K2NaAlAs2 (Ibam): theory against experiment

### Density
| source | value | notes |
|---|---|---|
| r2SCAN | 2.84 g/cm³ | calculated |
| PBE0 | 2.82 g/cm³ | calculated |
| r²SCAN+rVV10 | 2.89 g/cm³ | calculated |
| HSEsol | 2.9 g/cm³ | calculated |
| PBE | 2.753 g/cm³ | calculated |
| measured | 2.85 g/cm³ | orthorhombic, X-ray density |